Simulation summary

According to BEEF-vdW, P2Se [P21/m] (remark: doubtful: the gap is so narrow that the bands may be inverted) has an electron effective mass m* of 0.30 m_e.
According to LDA, ordered Cd₀.₂Zn₀.₈Se₀.₂Te₀.₈ [#160] has an electron effective mass m* of 0.07 m_e.
According to HSE06, AgHg2GaTe4 [I-42m] has an electron effective mass m* of 0.04 m_e.
According to PBEsol, Na2Ge2O5 [C2/m] has an electron effective mass m* of 0.33 m_e.
According to rVV10, Hf2ZrS2Se4 [P3m1] has an electron effective mass m* of 0.61 m_e.
At the PBEsol level, Cs₃RbAuI₂Cl [#6] (remark: doubtful) shows an electron effective mass m* of 0.63 m_e.
At the HLE17 level, LiAgIn₂Se₂S₂ [#5] shows an electron effective mass m* of 0.27 m_e.
At the PBEsol level, PbGe₃O₈ [#65] (remark: doubtful: the gap is so narrow that the bands may be inverted) shows an electron effective mass m* of 0.14 m_e.
According to PBEsol, Cs2CN2 [C2/m] has an electron effective mass m* of 0.87 m_e.
According to PBEsol, GdCuO2 [P63/mmc] has an electron effective mass m* of 3.83 m_e.
At the r²SCAN level, K₂PbI₄ [#12] shows an electron effective mass m* of 0.55 m_e.
According to r²SCAN, ordered YIn₁.₅Ga₁.₅N₄ [#156] has an electron effective mass m* of 0.16 m_e.